formula, method, work of separation [J/m²], shortest distance across [Å], interface dipole [eV]
P-4m2 AlInAs2(100) [zincblende (110)] on I-42d MgSiAs2(101), r²SCAN+rVV10, 0.95, 2.38, 0.09
Pmn21 Cu2MgSiS4(010) on Pmn21 Cu3PSe4(010), r²SCAN+rVV10, 0.77, 2.30, -0.15